Simulation summary

1. CuIn2 in C2/m, (010) surface, 5.2 Å film: GGA-PBEsol (remark: doubtful) electronic DOS in a window of about ±0.2 eV centered on the Fermi energy 0.555 states/eV per atom
2. CoFe, thin film exposing the (110) face, around 8 angstroms thick, outermost iron swapped out for platinum: r²SCAN electronic DOS in a window of about ±0.2 eV centered on the Fermi energy 0.703 states/eV per atom, spin polarisation of the electronic states near the Fermi level -64.76 %, maximum atom-resolved spin moment 3.046 μB
3. (100) Ni$_{3}$Fe surface in Pmmn, 8.0 Å thick layer: r²SCAN electronic DOS in a window of about ±0.2 eV centered on the Fermi energy 0.794 states/eV per atom, spin polarisation of the electronic states near the Fermi level -66.37 %, maximum atom-resolved spin moment 3.156 μB
4. (010) ordered PtGe$_{0.5}$Si$_{0.5}$ surface in P2$_{1}$/m, 5.5 Å thick layer: optB88-vdW electronic DOS in a window of about ±0.2 eV centered on the Fermi energy 0.470 states/eV per atom